Calculated properties

Sb2Ga2S5Se [C2] by r²SCAN (remark: doubtful) -> effective mass of electrons 0.61 m0
monoclinic C₇H₃F₂As [P2₁/m] by HSE12s -> effective mass of electrons 2.89 m0